Crystal  Case  Theory  Remark  Result
hydrogen-terminated Ge(110) surface  reaction Si2Cl6(g) + H* → SiCl3* + SiHCl3(g) (exchange with a surface group; the two bonds swap partners) at a surface Ge atom, 1.36 nm² cell  rev-vdW-DF2//r2SCAN+rVV10  not checked against measurements  pre-reaction adsorption energy, negative when bound -0.35 eV; reaction energy from separated reactants to separated products -0.36 eV; energy change from separated reactants to products still adsorbed on the surface -0.68 eV; desorption energy E_des (gaseous product) 0.32 eV
α-cristobalite SiO₂(101) surface with a single-silanol density of 4.9 nm⁻²  reaction O-AlEt2* + O3 → O-AlEt(OOOEt)* (oxidant's insertion; following O-H* + AlEt3 → O-AlEt2* + C2H6; the grafted Al is bonded to one O and one OH of the surface), 1.63 nm² cell  RPBE//r2SCAN+rVV10  not checked against measurements; an electron probably moves on adsorption; the surface has already gained unpaired spins  pre-reaction adsorption energy, negative when bound -0.86 eV